With r²SCAN, we obtain for the 11 O atoms (those within 4 Å of the defect) at interstitial H (charge -1; as H on metal; nearest metals Ga at 1.7 Å, Zn at 1.8 Å, Ga at 2.9 Å, Zn at 2.9 Å and Ga at 3.2 Å) in amorphous InGaZnO4 (remark: not checked against measurements; a learned potential made the glass; usually not the lowest form at this charge; without the cell's charged background, about 0.2 eV higher per unit of positive charge) a mean initial-state O 1s binding-energy shift (relative to the same atoms without the defect) of -0.10 eV.